{"formula": "NaSiSe2(100) surface", "sg": "P2/m, monoclinic", "xc": "r2SCAN+rVV10", "ionization potential (IP) [eV]": 3.81}
{"formula": "CuAu-ordered CuAlSe2(001) surface", "xc": "r2SCAN+rVV10", "ionization potential (IP) [eV]": 4.84}
{"formula": "NaLa2SbO6(011) surface", "sg": "P21/c, monoclinic", "xc": "r2SCAN+U", "ionization potential (IP) [eV]": 4.49}
{"formula": "HgZn2Si3As6(100) surface", "sg": "Fdd2, orthorhombic", "xc": "r2SCAN meta-GGA", "ionization potential (IP) [eV]": 5.36}